First-principles data

Within GGA-PBEsol, Au2InAlS2Se2 [C2] is found to have a cell volume per atom of 23.8 Å3/atom.
tetragonal HfS4Sr2 [I4/mmm] was studied in PET-OMat-S (machine-learned potential), where its cell volume per atom equals 26.1 Å3/atom.
cubic germanium diarsenide [Pa-3] was studied in MS-PBEl, where its cell volume per atom equals 20.9 Å3/atom.
Within CHGNet 0.3.0 (machine-learned potential), hexagonal Nb3Sc [P63/mmc] is found to have a cell volume per atom of 19.6 Å3/atom.